Relaxed structures from a DFT study of a Si vacancy near the interface of Al2O3 on 4H-SiC(0001)

They can include metastable forms and reference structures, such as a clean host or a free molecule. Learned potentials proposed many of the starting structures, and made any amorphous part.

A periodic cell (Al100C150H8O162Si149, charge -2, net moment 2 μB), relaxed in HSE06:
569
Lattice="10.6706 11.0892 0 -11.5242 11.0892 0 0.2194 0.2714 24.2736" pbc="T T T"
C -3.358 11.876 0.128
C 7.741 11.876 0.129
C -0.781 3.073 0.229
C -3.793 3.736 0.221
C -4.62 6.644 0.232
C 0.425 8.2 0.203
C -5.521 9.616 0.187
C 5.577 9.618 0.179
C -1.208 14.162 0.227
C -4.22 14.826 0.213
C -7.251 15.517 0.17
C 3.846 15.516 0.185
C -5.045 17.736 0.218
C 0.003 19.286 0.213
C -2.851 19.992 0.248
C 0.047 0.081 0.291
C -7.676 7.505 0.281
C 3.422 7.504 0.26
C -2.428 8.902 0.256
C -8.519 10.469 0.275
C 2.576 10.469 0.266
C -0.382 11.171 0.291
C -6.361 12.593 0.313
C 4.738 12.596 0.324
C 2.204 2.327 0.366
C 1.283 5.227 0.367
C -1.644 5.968 0.434
C 1.778 13.415 0.376
C 0.855 16.314 0.372
C -2.068 17.058 0.424
Si -2.498 2.51 0.804
Si -6.366 6.18 0.777
Si 4.73 6.182 0.771
Si -4.211 8.391 0.801
Si 6.889 8.39 0.791
Si -5.051 11.345 0.814
Si 6.048 11.341 0.816
Si -2.93 13.603 0.802
Si -5.93 14.347 0.845
Si 0.452 1.831 0.892
Si -3.372 5.438 0.914
Si 1.698 7.008 0.87
Si -7.186 9.199 0.91
Si 3.907 9.197 0.897
Si -10.233 9.89 0.891
Si 0.863 9.889 0.889
Si -2.107 10.671 0.863
Si 8.993 10.669 0.863
Si 0.021 12.919 0.891
Si 5.172 14.347 0.856
Si -3.8 16.532 0.904
Si 1.268 18.093 0.876
Si 2.629 4.043 1.005
Si -1.19 7.69 0.997
Si 3.053 12.147 0.99
Si -8.044 12.153 0.988
Si 2.199 15.133 1.01
Si -1.62 18.778 0.995
Si -0.393 4.733 1.067
Si -0.828 15.821 1.062
C -2.503 2.512 2.73
C -6.367 6.215 2.711
C 4.724 6.217 2.694
C -4.198 8.429 2.717
C 6.905 8.429 2.697
C -5.064 11.377 2.728
C 6.035 11.373 2.731
C -2.935 13.605 2.729
C -5.933 14.346 2.736
C 0.485 1.796 2.781
C 2.617 4.008 2.832
C -3.369 5.461 2.795
C 1.744 6.968 2.755
C -1.222 7.698 2.847
C -7.214 9.195 2.78
C 3.873 9.2 2.757
C -10.19 9.915 2.779
C 0.904 9.919 2.776
C -2.084 10.66 2.758
C 9.015 10.658 2.758
C -8.059 12.136 2.829
C 3.037 12.138 2.83
C 0.055 12.886 2.782
C 5.17 14.348 2.756
C -3.797 16.556 2.777
C 1.317 18.047 2.778
C -1.65 18.786 2.846
C -0.379 4.734 2.892
C 2.183 15.105 2.852
C -0.815 15.822 2.889
Si 5.174 7.937 3.346
Si -1.231 1.292 3.4
Si -2.098 4.226 3.44
Si -5.083 4.985 3.394
Si -2.94 7.196 3.413
Si -5.918 7.939 3.362
Si -8.918 8.683 3.415
Si 2.181 8.677 3.411
Si -0.804 9.432 3.422
Si 7.307 10.143 3.386
Si -3.79 10.155 3.381
Si -6.762 10.904 3.417
Si 4.334 10.891 3.42
Si -9.774 11.641 3.423
Si 1.32 11.637 3.423
Si -1.666 12.387 3.399
Si -4.647 13.116 3.372
Si 6.461 13.103 3.372
Si -7.619 13.877 3.437
Si 3.479 13.866 3.439
Si -2.544 15.322 3.441
Si -5.524 16.082 3.383
Si 2.614 16.839 3.42
Si -3.378 18.283 3.41
Si -1.233 20.521 3.423
Si 0.92 3.508 3.476
Si 3.035 5.749 3.452
Si 0.071 6.473 3.476
Si 0.474 14.592 3.466
Si -0.375 17.559 3.466
C 2.909 5.7 5.237
C 5.217 8.123 5.183
C -5.38 15.953 5.213
C 0.905 3.484 5.344
C -2.092 4.236 5.322
C 0.038 6.48 5.345
C -2.951 7.204 5.302
C -5.927 7.941 5.27
C 2.177 8.682 5.3
C -0.807 9.435 5.307
C -3.793 10.151 5.279
C 7.315 10.153 5.284
C -6.777 10.896 5.301
C 4.313 10.906 5.304
C -9.769 11.633 5.308
C 1.325 11.639 5.308
C -1.662 12.386 5.296
C 9.438 12.377 5.297
C -4.649 13.099 5.278
C 6.452 13.108 5.278
C -7.63 13.855 5.314
C 3.471 13.863 5.319
C 0.484 14.592 5.338
C -2.513 15.331 5.325
C 5.59 16.077 5.289
C 2.615 16.825 5.31
C -0.37 17.555 5.339
C -3.366 18.293 5.301
C 1.758 19.768 5.305
C -1.227 20.519 5.308
Si 0.476 1.777 5.938
Si 2.638 4.052 5.926
Si -0.366 4.74 5.942
Si -3.368 5.478 5.923
Si 1.8 6.933 5.935
Si -1.236 7.703 5.93
Si -4.224 8.434 5.917
Si 6.868 8.415 5.934
Si -7.203 9.174 5.921
Si 3.886 9.152 5.929
Si 0.909 9.904 5.93
Si -2.09 10.659 5.918
Si 9.008 10.656 5.922
Si -5.069 11.385 5.914
Si 6.026 11.375 5.914
Si -8.06 12.139 5.924
Si 3.037 12.13 5.926
Si 0.048 12.865 5.937
Si -2.957 13.61 5.927
Si 8.153 13.602 5.926
Si 5.185 14.349 5.919
Si -5.932 14.359 5.929
Si 2.192 15.095 5.938
Si -0.808 15.825 5.948
Si -3.814 16.581 5.941
Si 4.323 17.312 5.924
Si 1.334 18.048 5.946
Si -1.665 18.792 5.931
Si 0.479 21.001 5.932
C 0.484 1.772 7.822
C 2.624 4.005 7.821
C -0.374 4.736 7.828
C -3.359 5.486 7.805
C 1.767 6.95 7.829
C -1.233 7.709 7.808
C -4.226 8.435 7.805
C 6.876 8.432 7.819
C -7.207 9.174 7.816
C 3.891 9.172 7.822
C 0.911 9.904 7.816
C -2.091 10.66 7.803
C 9.011 10.656 7.808
C -5.079 11.382 7.8
C 6.021 11.38 7.802
C -8.058 12.133 7.808
C 3.038 12.133 7.81
C 0.054 12.865 7.82
C -2.953 13.607 7.817
C 8.149 13.604 7.816
C -5.912 14.356 7.812
C 5.189 14.356 7.807
C 2.193 15.091 7.822
C -0.802 15.825 7.829
C -3.784 16.578 7.817
C 4.324 17.312 7.813
C 1.336 18.038 7.828
C -1.657 18.795 7.809
C 0.485 20.992 7.816
C 4.766 6.228 7.975
Si -0.806 3.004 8.43
Si 4.342 4.546 8.423
Si -1.649 5.987 8.439
Si 3.504 7.413 8.44
Si 0.489 8.168 8.445
Si -2.517 8.931 8.435
Si 8.57 8.927 8.441
Si -8.485 10.418 8.448
Si 2.618 10.403 8.449
Si -0.371 11.128 8.429
Si -3.385 11.88 8.435
Si 7.715 11.874 8.436
Si -6.346 12.639 8.422
Si 4.753 12.623 8.42
Si -9.323 13.381 8.439
Si 1.767 13.362 8.444
Si -1.243 14.091 8.433
Si 3.905 15.583 8.435
Si -2.091 17.074 8.447
Si 0.047 19.267 8.449
Si -0.799 22.223 8.432
Si 1.349 5.229 8.452
Si -4.633 6.709 8.45
Si 6.422 6.696 8.462
Si 5.595 9.648 8.46
Si -5.5 9.663 8.455
Si -4.218 14.875 8.451
Si 6.893 14.865 8.451
Si 0.905 16.312 8.456
Si 3.04 18.54 8.451
C -0.823 2.987 10.312
C -1.637 6.004 10.314
C -4.629 6.704 10.336
C 0.481 8.167 10.346
C -2.527 8.941 10.314
C 8.579 8.94 10.321
C -0.37 11.119 10.313
C -3.408 11.871 10.333
C 7.693 11.871 10.336
C -6.344 12.637 10.297
C 4.753 12.641 10.294
C -1.253 14.077 10.314
C -7.197 15.55 10.35
C 3.908 15.577 10.329
C -2.056 17.091 10.321
C 3.032 18.532 10.348
C 0.062 19.254 10.344
C -0.794 22.206 10.315
C 1.333 5.207 10.37
C 3.438 7.463 10.372
C -5.513 9.651 10.362
C 5.588 9.651 10.379
C -8.486 10.426 10.356
C 2.61 10.431 10.36
C -9.326 13.368 10.356
C 1.772 13.373 10.355
C -4.198 14.89 10.374
C 6.902 14.889 10.369
C 0.909 16.296 10.361
C -5.022 17.795 10.376
Si 0.478 1.763 10.891
Si 2.637 4.002 10.945
Si -0.401 4.728 10.934
Si 4.763 6.217 10.896
Si 0.908 9.884 10.944
Si -2.1 10.659 10.897
Si 9.002 10.654 10.9
Si 0.046 12.852 10.893
Si -2.973 13.595 10.89
Si 8.135 13.592 10.889
Si -5.903 14.359 10.915
Si 5.203 14.355 10.909
Si 2.204 15.094 10.938
Si -0.828 15.816 10.936
Si 4.341 17.309 10.935
Si 0.482 20.974 10.945
Si -3.305 5.546 11.028
Si 1.759 6.926 10.968
Si -1.237 7.728 10.952
Si -4.222 8.422 10.991
Si 6.882 8.412 11.012
Si -7.222 9.167 10.95
Si 3.871 9.161 10.961
Si -5.124 11.382 10.973
Si 5.978 11.38 10.977
Si -8.032 12.162 10.953
Si 3.063 12.158 10.952
Si -3.727 16.634 11.044
Si 1.329 18.01 10.96
Si -1.663 18.814 10.956
H 0.492 1.712 12.368
H 4.715 6.184 12.399
H 0.069 12.804 12.37
H 4.309 17.281 12.426
O -0.53 4.655 12.518
O -2.022 10.743 12.534
O 9.082 10.736 12.537
O -0.915 15.746 12.521
O 2.776 4.014 12.638
O 1.82 6.874 12.643
O -1.353 7.909 12.609
O -4.188 8.287 12.59
O 6.935 8.297 12.617
O -7.356 9.255 12.607
O 3.745 9.278 12.621
O 0.884 9.698 12.595
O -5.352 11.417 12.604
O 5.753 11.458 12.614
O -7.885 12.253 12.636
O 3.211 12.265 12.634
O -3.086 13.528 12.558
O 8.019 13.53 12.557
O -5.888 14.278 12.597
O 5.198 14.289 12.585
O 2.366 15.115 12.622
O 1.416 17.965 12.626
O -1.764 18.99 12.614
O 0.462 20.776 12.593
O -3.1 5.718 12.659
O -3.468 16.768 12.687
Al -2.98 7.431 13.542
Al -6.857 10.836 13.463
Al 4.24 10.849 13.47
Al -7.477 14.022 13.539
Al 3.615 14.013 13.537
Al -2.171 15.227 13.637
Al -3.39 18.515 13.557
Al -1.734 4.085 13.653
Al 2.022 8.501 13.656
Al -0.944 9.455 13.672
Al 9.141 12.132 13.74
Al -1.97 12.155 13.733
Al 6.484 13.441 13.734
Al 1.598 19.586 13.657
Al -1.355 20.53 13.674
Al -4.61 13.469 13.752
Al 2.558 5.434 13.911
Al 2.125 16.513 13.92
O -0.766 2.61 14.14
O -1.211 13.726 14.134
O -0.645 11.132 14.415
O 10.469 11.116 14.415
O -3.354 3.768 14.58
O -2.4 8.91 14.611
O -8.375 10.14 14.598
O 2.717 10.152 14.607
O -3.572 12.126 14.6
O 7.536 12.117 14.601
O -6.383 13.061 14.639
O 4.714 13.056 14.633
O -3.778 14.869 14.596
O -2.803 19.99 14.622
O 3.941 4.409 14.727
O 2.879 7.097 14.725
O 3.51 15.489 14.723
O 2.451 18.174 14.722
O 0.48 8.814 14.772
O 0.063 19.885 14.773
Al -10.018 11.023 14.875
Al 1.066 11.024 14.868
O -9.514 12.735 14.912
O 1.57 12.741 14.896
O 1.275 4.543 14.958
O 0.844 15.633 14.956
O -1.749 16.326 15.049
Al 0.71 2.792 15.058
O -1.322 5.205 15.052
O -5.958 10.486 15.142
Al 0.266 13.883 15.05
O -3.454 6.82 15.235
O 5.137 10.498 15.151
O -3.888 17.916 15.244
Al -3.125 5.137 15.708
Al -3.554 16.235 15.718
Al -4.419 11.195 15.776
Al 6.685 11.194 15.781
Al 0.15 5.482 15.97
Al -0.279 16.575 15.973
Al -7.283 9.625 16.063
Al 3.808 9.627 16.066
Al -2.946 8.388 16.212
Al -6.792 12.468 16.236
Al 4.313 12.459 16.233
Al -3.369 19.477 16.219
Al -7.089 15.483 16.413
Al 4.01 15.476 16.409
Al 2.831 7.168 16.478
Al 2.41 18.255 16.477
O -0.142 2.397 16.643
O 0.962 6.9 16.601
Al 0.368 8.629 16.593
O -10.523 10.664 16.63
O 0.569 10.671 16.629
O -0.579 13.489 16.64
O 0.544 17.985 16.611
Al -0.054 19.713 16.597
O -6.572 8.013 16.825
O 4.52 8.017 16.829
O -8.79 8.884 16.85
O -5.307 15.47 16.768
O 5.792 15.464 16.76
O 2.301 8.887 16.855
O -3.736 10.021 16.891
O 7.366 10.02 16.893
O -5.133 12.478 16.895
O 5.97 12.478 16.893
O -7.634 11.126 17.029
O 3.462 11.128 17.036
O -7.484 13.864 17.135
O 3.616 13.857 17.127
O -1.396 8.466 17.152
O -1.818 19.55 17.16
O -2.215 5.07 17.315
O 3.243 5.54 17.265
O -2.635 16.165 17.317
O 2.822 16.625 17.261
Al 0.231 0.944 17.559
O 0.345 4.713 17.636
Al -0.203 12.037 17.555
O -0.08 15.799 17.634
O -3.811 7.453 17.71
Al -4.685 14.042 17.696
Al 6.417 14.042 17.695
O -4.238 18.546 17.716
Al -1.061 3.575 17.753
Al -1.491 14.666 17.754
Al -9.181 10.438 17.861
Al 1.909 10.445 17.86
O -3.003 13.729 18.093
O 8.098 13.725 18.091
Al -5.473 7.787 18.203
Al 5.621 7.787 18.206
Al 1.878 5.167 18.418
Al -2.466 6.478 18.357
O -9.686 12.182 18.382
O 1.403 12.19 18.38
Al 1.453 16.256 18.412
Al -2.889 17.575 18.36
O -1.453 11.241 18.537
O 9.651 11.237 18.539
O 0.576 9.063 18.63
Al -8.253 13.196 18.575
Al 2.845 13.194 18.568
O 0.156 20.151 18.631
Al -3.968 10.317 18.678
Al 7.127 10.315 18.681
O -5.549 9.486 18.89
O 5.545 9.49 18.887
Al -1.201 9.063 18.979
Al -1.623 20.157 18.984
O -0.473 2.629 19.242
O 2.368 3.55 19.203
O -0.903 13.723 19.244
O 1.946 14.64 19.199
O -1.287 7.236 19.419
O -8.397 9.989 19.35
O 2.686 10.006 19.356
Al -2.383 12.559 19.4
Al 8.719 12.555 19.401
O -5.369 14.554 19.365
O 5.731 14.553 19.364
O -1.707 18.327 19.423
O -5.74 6.465 19.519
O 5.355 6.465 19.518
O -4.155 11.903 19.545
O 6.944 11.903 19.546
O -6.928 12.276 19.483
O 4.169 12.279 19.482
O -2.905 9.308 19.614
O 8.192 9.306 19.612
O 1.69 6.432 19.686
Al -6.788 10.468 19.678
Al 4.303 10.467 19.675
O 1.27 17.517 19.684
O -2.972 5.514 19.764
Al 1.779 8.42 19.839
O -3.397 16.607 19.762
Al 1.354 19.508 19.845
Al -5.054 16.213 19.948
Al -4.628 5.12 19.952
Al 1.004 2.839 20.123
Al 0.579 13.928 20.116
Al -5.618 13.148 20.462
Al 5.482 13.144 20.461
O -7.723 8.122 20.619
O 3.385 8.134 20.594
Al -1.675 6.291 20.927
Al -2.097 17.379 20.926
O -0.892 9.704 20.962
O -10.014 12.457 21.049
O 1.081 12.461 21.05
O -1.317 20.795 20.95
Al -6.671 6.889 21.071
Al 4.422 6.897 21.074
O 0.672 4.18 21.199
O -1.918 12.25 21.202
O 9.184 12.249 21.204
O 0.255 15.266 21.201
Al 1.498 5.81 21.433
Al -2.582 9.192 21.416
Al 8.52 9.191 21.413
O -6.589 10.318 21.441
O 4.511 10.325 21.438
Al 1.079 16.897 21.432
O 1.368 9.072 21.524
Al -0.382 11.357 21.502
Al 10.719 11.354 21.502
O 0.94 20.174 21.529
O 3.417 5.471 21.603
O -7.113 13.642 21.608
O 3.986 13.645 21.612
O 2.997 16.556 21.61
O -0.084 6.842 21.732
O -2.823 7.402 21.71
O -0.5 17.931 21.732
O -3.241 18.492 21.71
O -4.652 5.148 21.786
O 5.734 7.879 21.848
O -4.325 13.431 21.789
O 6.773 13.429 21.792
O -5.075 16.239 21.78
O -5.37 7.874 21.862
O -1.856 4.697 22.017
Al 3.025 9.331 22.041
O -3.836 10.361 21.969
O 7.267 10.36 21.968
O -2.277 15.785 22.012
Al -8.073 9.326 22.053
Al -8.548 12.529 22.138
Al 2.548 12.534 22.137
Al -3.273 12.034 22.389
Al 7.827 12.032 22.39
Al -3.443 3.957 22.531
Al -0.011 8.522 22.538
Al -5.349 9.593 22.499
Al 5.751 9.594 22.494
Al -3.869 15.049 22.526
Al -0.432 19.609 22.543
Al -4.211 6.785 22.58
Al -7.593 15.154 22.627
Al 3.51 15.152 22.633
Al -4.637 17.877 22.572
Al -0.262 4.22 22.75
Al -0.686 15.307 22.747
O -8.342 10.958 23.045
O 2.747 10.962 23.035
O -7.568 8.048 23.141
O 3.535 8.045 23.117
O -1.745 9.143 23.129
O -2.157 20.234 23.123
O 2.598 2.814 23.183
O 1.221 5.266 23.225
O -11.14 11.435 23.15
O -0.052 11.444 23.151
O 2.178 13.905 23.193
O 0.8 16.353 23.23
H -6.167 12.85 23.493
H 4.934 12.861 23.504
H -1.373 6.287 23.619
H -1.789 17.38 23.611
